Computed values

ωB97M-V/SMD//B3LYP-D4 with no outer waters run on [TaCl6]- in aqueous media, singlet state, octahedral geometry finished: WBO(Ta–Cl) = 0.83